[LDA] PdGa2F6 (Fm-3m): calculated minimum vertical band gap = 0.807 eV
[DD-r2SCANH] In2Al2SbAs3 (P-4m2, No. 115): calculated minimum vertical band gap = 1.222 eV